We ran DFT-r2SCAN on ordered Sn₀.₅Si₀.₅O₂ (I-4) and found that its formation energy from the elements is -2.24 eV/atom.